First-principles data

Q: What does DFT-LDA give for monoclinic C₆I₂N₄Se₂ [P2₁/c, No. 14] (at 6 GPa)?
A: The density of electronic states g(E) within roughly 0.4 eV on either side of the Fermi level is 0.162 states/eV per atom.

Q: What does PBEsol+DMFT give for orthorhombic Ru-Rh-Co compound RuRhCo [Pmm2, No. 25]?
A: The computed electronic band gap is 0.0 eV.

Task: estimate the hybrid DFT (HSE06) result for monoclinic yttrium tin telluride (Y₂SnTe₄) [Cm, No. 8] (at 1.5 GPa).
Answer: volume per atom 34 Å3/atom

Q: What does hybrid DFT (HSE06) give for rhombohedral GaScB₂O₆ [R-3, No. 148]?
A: The effective mass of electrons is 1.59 m₀.

Task: estimate the r2SCAN+D3(BJ) result for orthorhombic C₂N₂Te [Cmce, No. 64].
Answer: orientationally averaged effective hole mass (harmonic average) 1.188 m₀

Task: estimate the Stillinger-Weber (force field) result for rhombohedral Zn₄CdS₂Se₃ [R3m, No. 160] (+2.4% biaxial strain in the (0001) plane).
Answer: volume per atom 23 Å3/atom

Task: estimate the hybrid DFT (HSE06) result for rhombohedral AlIn₆As₆P [R3m, No. 160] (-2% biaxial strain in the (0001) plane).
Answer: computed minimum direct band gap 0.793 eV, ΔE vs. the undeformed cell 9.661 meV/atom and direction-averaged in-plane stress σip (positive for tension) -2.869 GPa

Task: estimate the DFT (PBEsol) result for orthorhombic Mn-Zn compound Mn₃Zn₁₁ [Immm, No. 71].
Answer: longest Zn bond length in the first coordination shell 2.822 angstrom

Task: estimate the optB88-vdW result for cubic Zn₄AgCu₃Hf₄Mg₄ [P-43m, No. 215].
Answer: computed electronic band gap 0.0 eV

In experiments on NbRh (L1_0, P4/mmm), the band gap is 0 eV (a metal, no gap).
Q: What does DFT-LDA give for orthorhombic Nb-Rh compound NbRh [Cmmm, No. 65]?
A: The computed electronic band gap is 0.0 eV.

Task: estimate the OFR2 result for SnGe2SeTe2 [P-3m1] (+2% biaxial strain in the (11-20) plane).
Answer: density of electronic states g(E) within roughly 0.2 eV on either side of the Fermi level 0.027 states/eV per atom

Task: estimate the PET-MAD-S 1.6 (machine-learned potential) result for tetragonal niobium carbide (Nb₃C₂) [P4/mbm, No. 127].
Answer: C44 80.82 GPa, Voigt-Reuss-Hill Poisson ratio ν_VRH 0.329, speed of sound (longitudinal, polycrystalline) 6.478 km/s, transverse acoustic velocity vT in polycrystalline form 3.274 km/s and θD^el 475.1 K